Calculated properties

PdK$_{2}$F$_{3}$Cl (No. 38) by DFT (r2SCAN) -> strong-absorption onset (α = 10 μm⁻¹) 4.540 eV, 589 nm reflectivity 7.388 %, 589 nm refractive index 1.746, optical extinction coefficient at a wavelength of 589 nm 0.013, optical extinction coefficient at a wavelength of 193 nm 1.372
PdCsO$_{6}$Br (No. 149), on the lattice of CsPdO6I by DFT (r2SCAN) -> single-crystal elastic constant C33 50.06 GPa, single-crystal elastic constant C44 11.96 GPa, Poisson's ratio ν$_{H}$ in the Hill approximation 0.261, polycrystalline P-wave velocity 4.169 km/s, v$_{t}$ (polycrystal) 2.373 km/s, Debye temperature from elastic constants 302.1 K
Al5N3As2 (R3m) by PET-OMat-S (machine-learned potential) -> single-crystal elastic constant C11 145.0 GPa, single-crystal elastic constant C12 81.26 GPa, single-crystal elastic constant C13 26.98 GPa, single-crystal elastic constant C33 196.8 GPa, single-crystal elastic constant C44 -14.87 GPa
LaHg2Tl (Fm-3m) by DFT-LDA -> calculated E$_{g}$ 0.0 eV